{"compound": "Fe₂Pt₂Ni₃(101) surface", "space_group": "I4/mmm", "system": "7.8 Å thick film", "method": "r2SCAN meta-GGA", "magnetic moment [μB/atom]": 1.3}